First-principles data

DFT (r2SCAN) run on orthorhombic AlMo3N5 (C2221, #20) finished: largest atomic moment = 0.91 μB, magnetisation = 0.00 T, size of the spin polarisation at Fermi level = 0.00 %, lead of parallel spins over the best other order = -18 meV per magnetic atom
DFT (r2SCAN) run on In2RuO5 (C2/m) finished: formation energy = -1.47 eV per atom
r2SCAN+U run on orthorhombic Cu3PdO4 (Cmmm, #65) finished: density = 6.67 g/cm³
DFT (r2SCAN) run on monoclinic ZrTa5C2 (P21/m, #11) finished: magnetic moment = 0.00 μB per atom